Computed values

compound, space group, system, functional, integrated spin density summed over all N sites [electrons], integrated spin density summed over all O sites [electrons], integrated spin density summed over all P sites [electrons], integrated spin density summed over all Si sites [electrons]
β-Si3N4, "P6_3/m, no. 176", "P(Si)–O(i) complex, charge 0, spin 1/2, about Cs symmetry", PBEsol on HSE06 geometries, 0.97, 0.00, 0.00, 0.03